DFT results

| compound | space group | functional | result |
|---|---|---|---|
| Zr2CuZn | Fm-3m | r2SCAN | atomic volume 17.9 Å³ per atom |
| La2NiZnI | P-6m2 | r2SCAN with spin-orbit coupling | average band spin splitting at the Fermi energy calculated with r2SCAN 20 meV |